First-principles data

In2CrF4 in I4/mmm
functional: r²SCAN+U
reflectance (450 nm): 12 %
reflectance (550 nm): 9 %
reflectance (633 nm): 8 %
reflectance (650 nm): 8 %

CePt5 in P6/mmm
functional: r2SCAN
reflectance (450 nm): 61 %
reflectance (550 nm): 66 %
reflectance (633 nm): 65 %
reflectance (650 nm): 65 %

hexagonal intermetallic YMn6Ga2Sn4 in P6/mmm
functional: r2SCAN
reflectance (450 nm): 48 %
reflectance (550 nm): 56 %
reflectance (633 nm): 58 %
reflectance (650 nm): 59 %

orthorhombic intermetallic CaLa2Zn2 in Cmcm
functional: r2SCAN
reflectance (450 nm): 62 %
reflectance (550 nm): 64 %
reflectance (633 nm): 64 %
reflectance (650 nm): 64 %

Nb5W3 in P4/mmm
functional: r2SCAN
reflectance (450 nm): 56 %
reflectance (550 nm): 57 %
reflectance (633 nm): 59 %
reflectance (650 nm): 59 %

AgBiSn2S4 in P2/m
functional: r2SCAN
reflectance (450 nm): 48 %
reflectance (550 nm): 54 %
reflectance (633 nm): 52 %
reflectance (650 nm): 52 %

monoclinic intermetallic Sr3Pd2Al4 in C2/m
functional: r2SCAN
reflectance (450 nm): 54 %
reflectance (550 nm): 61 %
reflectance (633 nm): 63 %
reflectance (650 nm): 63 %

La7BiSb2N2 in I4/mmm
functional: r²SCAN+rVV10
reflectance (450 nm): 36 %
reflectance (550 nm): 28 %
reflectance (633 nm): 22 %
reflectance (650 nm): 23 %

rhombohedral intermetallic Ta2CrAl3 in R-3m
functional: r2SCAN
reflectance (450 nm): 52 %
reflectance (550 nm): 54 %
reflectance (633 nm): 55 %
reflectance (650 nm): 55 %

tetragonal intermetallic V2PdPt in P4/mmm
functional: r2SCAN
reflectance (450 nm): 63 %
reflectance (550 nm): 60 %
reflectance (633 nm): 59 %
reflectance (650 nm): 58 %

rhombohedral intermetallic Zr2V3Fe in R-3m
functional: r2SCAN
reflectance (450 nm): 57 %
reflectance (550 nm): 61 %
reflectance (633 nm): 64 %
reflectance (650 nm): 64 %

tetragonal intermetallic Nb5Pd4Au in P4/mmm
functional: r2SCAN
reflectance (450 nm): 49 %
reflectance (550 nm): 62 %
reflectance (633 nm): 69 %
reflectance (650 nm): 70 %

rhombohedral intermetallic La3Pt7Au2 in R-3m
functional: r2SCAN
reflectance (450 nm): 52 %
reflectance (550 nm): 58 %
reflectance (633 nm): 58 %
reflectance (650 nm): 58 %

Cu2TeSe in R3m
functional: r2SCAN
reflectance (450 nm): 17 %
reflectance (550 nm): 72 %
reflectance (633 nm): 81 %
reflectance (650 nm): 83 %

Pd2CuAl in P4/mmm
functional: r2SCAN
reflectance (450 nm): 51 %
reflectance (550 nm): 60 %
reflectance (633 nm): 62 %
reflectance (650 nm): 63 %

Ca2La2PdPt2 in C2/m
functional: r2SCAN
reflectance (450 nm): 36 %
reflectance (550 nm): 42 %
reflectance (633 nm): 46 %
reflectance (650 nm): 46 %